DFT results

Q: What does r2SCAN + T-matrix and Boltzmann transport give for the P interstitial in diamond-cubic Ge (defect charge +1, concentration 1e20 cm⁻³, carrier-phonon scattering not included) (remark: this method missed its lab check on dopants that give free carriers)?
A: The drop in κ_lat at T = 300 K is 65 % and the extra thermal resistivity at T = 300 K is 31 m K/kW.

Q: What does HSE06 (partly with r2SCAN force constants) + T-matrix and Boltzmann transport give for P on O's site in beta-Ga2O3 in C2/m (threefold (two tetrahedral Ga neighbors) O site, charge -1, P relaxed off the site, no free-carrier scattering, 1e20 defects/cm³, averaged over directions) (remark: the same calculation in r2SCAN missed its lab check on dopants that give free carriers; the defect's scattering is probably a little low; probably a little high, from the phonon mesh)?
A: The drop in κ_lat at T = 300 K is 21 % and the extra thermal resistivity at T = 300 K is 17 m K/kW.

Task: estimate the HSE06 (partly with r2SCAN force constants) + T-matrix and Boltzmann transport result for a Fe dopant on a Si site in 4H-SiC (4H polytype, Si(h) site, q = +1, 1 unpaired electron, no phonon-carrier scattering, defect concentration 1×10²⁰ cm⁻³, directionally averaged) (remark: the same calculation in r2SCAN missed its lab check on dopants that give free carriers; the defect's scattering is probably a little low; leaves out scattering by the defect's spin or reorientation; from a small supercell, whose images affect the defect strongly).
Answer: drop in κ_lat at T = 300 K 51 % and extra thermal resistivity at T = 300 K 2.2 m K/kW

Q: What does r2SCAN + T-matrix and Boltzmann transport give for an Au dopant on a Mg site in B1 MgO (defect conc. 1E20/cm3, q = +1, 2 unpaired e⁻, excl. free-carrier scattering) (remark: this method missed its lab check on dopants that give free carriers; the defect's scattering is probably a little low; leaves out scattering by the defect's spin or reorientation)?
A: The drop in κ_lat at T = 300 K is 31 % and the extra thermal resistivity at T = 300 K is 8.4 m K/kW.

Task: estimate the r2SCAN + T-matrix and Boltzmann transport result for P on N's site in wurtzite InN in P63mc (neutral, 1e20 defects/cm³, averaged over directions) (remark: this method missed its lab check).
Answer: drop in κ_lat at T = 300 K 41 % and extra thermal resistivity at T = 300 K 5.9 m K/kW

Q: What does HSE06 (partly with r2SCAN force constants) + T-matrix and Boltzmann transport give for a Fe dopant on an In site in rhombohedral GaInZnO₄ in R3m (ordered host, defect charge +2, spin moment 3 μB per defect, carrier scattering of phonons omitted, defect density 1E20/cm³, direction-averaged) (remark: the same calculation in r2SCAN missed its lab check on dopants that give free carriers; the defect's scattering is probably a little low; leaves out scattering by the defect's spin or reorientation; the change in the bonds probably reaches beyond the atoms calculated; the real, disordered material conducts heat much less well; probably a little high, from the phonon mesh)?
A: The drop in κ_lat at T = 300 K is 18 % and the extra thermal resistivity at T = 300 K is 8.9 m K/kW.

Q: What does HSE06 (partly with r2SCAN force constants) + T-matrix and Boltzmann transport give for a Hf dopant on an Al site in corundum (Al₂O₃) (defects of charge +1 at 1×10²⁰ cm⁻³, no scattering by free electrons or holes, mean over crystal directions) (remark: the same calculation in r2SCAN missed its lab check on dopants that give free carriers; the defect's scattering is probably a little low; may not be converged in the phonon mesh)?
A: The drop in κ_lat at T = 300 K is 32 % and the extra thermal resistivity at T = 300 K is 13 m K/kW.

Q: What does HSE06 (partly with r2SCAN force constants) + T-matrix and Boltzmann transport give for substitutional Na in cubic diamond (C) (defect conc. 1E20/cm3, q = +1, 2 unpaired e⁻, excl. free-carrier scattering) (remark: the same calculation in r2SCAN missed its lab check on dopants that give free carriers; leaves out scattering by the defect's spin or reorientation; rough, as its spin state depends on the k-points)?
A: The drop in κ_lat at T = 300 K is 76 % and the extra thermal resistivity at T = 300 K is 1.2 m K/kW.

Q: What does HSE06 (partly with r2SCAN force constants) + T-matrix and Boltzmann transport give for a W dopant on a Sn site in rutile SnO₂ in P4₂/mnm (defects of charge +2 at 1×10²⁰ cm⁻³, no scattering by free electrons or holes, mean over crystal directions) (remark: the same calculation in r2SCAN missed its lab check on dopants that give free carriers; the defect's scattering is probably a little low; the change in the bonds probably reaches beyond the atoms calculated)?
A: The drop in κ_lat at T = 300 K is 31 % and the extra thermal resistivity at T = 300 K is 9.6 m K/kW.

Task: estimate the r2SCAN + T-matrix and Boltzmann transport result for a H dopant on an As site in c-BAs (q = -1, S = 1/2, H relaxed off-site, no electron-phonon scattering, defect density 1e20 cm⁻³) (remark: this method missed its lab check on dopants that give free carriers; leaves out scattering by the defect's spin or reorientation).
Answer: drop in κ_lat at T = 300 K 93 % and extra thermal resistivity at T = 300 K 8.8 m K/kW

Q: What does PBEsol (partly with r2SCAN force constants) + T-matrix and Boltzmann transport give for a vacant As lattice site in ZB InAs (defect charge +1, concentration 1e20 cm⁻³, carrier-phonon scattering not included) (remark: the same calculation in r2SCAN missed its lab check on dopants that give free carriers; the defect's scattering is probably a little low; the host's gap nearly or wholly closes in this functional; a lower structure may have been missed; this charge state may not be the stable one)?
A: The drop in κ_lat at T = 300 K is 67 % and the extra thermal resistivity at T = 300 K is 97 m K/kW.

Task: estimate the HSE06 (partly with r2SCAN force constants) + T-matrix and Boltzmann transport result for a Cl dopant on an O site in wurtzite BeO (defects of charge +1 at 1×10²⁰ cm⁻³, no scattering by free electrons or holes, mean over crystal directions) (remark: the same calculation in r2SCAN missed its lab check on dopants that give free carriers; the defect's scattering is probably a little low).
Answer: drop in κ_lat at T = 300 K 46 % and extra thermal resistivity at T = 300 K 2.2 m K/kW

Q: What does PBEsol (partly with r2SCAN force constants) + T-matrix and Boltzmann transport give for O on Si's site in diamond cubic Si in Fd-3m (neutral, O relaxed off the site, like an interstitial beside a vacancy, 1e20 defects/cm³) (remark: the same calculation in r2SCAN missed its lab check; from a small supercell, whose images affect the defect strongly)?
A: The drop in κ_lat at T = 300 K is 69 % and the extra thermal resistivity at T = 300 K is 17 m K/kW.

Task: estimate the HSE06 (partly with r2SCAN force constants) + T-matrix and Boltzmann transport result for a W dopant on an Al site in B3 AlP (defect conc. 1E20/cm3, q = +1, 2 unpaired e⁻, excl. free-carrier scattering) (remark: the same calculation in r2SCAN missed its lab check on dopants that give free carriers; the defect's scattering is probably a little low; leaves out scattering by the defect's spin or reorientation).
Answer: drop in κ_lat at T = 300 K 65 % and extra thermal resistivity at T = 300 K 18 m K/kW

Task: estimate the r2SCAN + T-matrix and Boltzmann transport result for the O interstitial in wurtzite AlN (charge state +1, 1 unpaired electron, free-carrier scattering neglected, defect concentration 1×10²⁰ cm⁻³, directionally averaged) (remark: this method missed its lab check on dopants that give free carriers; the defect's scattering is probably a little low; leaves out scattering by the defect's spin or reorientation).
Answer: drop in κ_lat at T = 300 K 46 % and extra thermal resistivity at T = 300 K 2.5 m K/kW

Task: estimate the r2SCAN + T-matrix and Boltzmann transport result for a Br dopant on a N site in wurtzite GaN in P6₃mc (defects of charge +2 at 1×10²⁰ cm⁻³, no scattering by free electrons or holes, mean over crystal directions) (remark: this method missed its lab check on dopants that give free carriers; the defect's scattering is probably a little low).
Answer: drop in κ_lat at T = 300 K 59 % and extra thermal resistivity at T = 300 K 6.0 m K/kW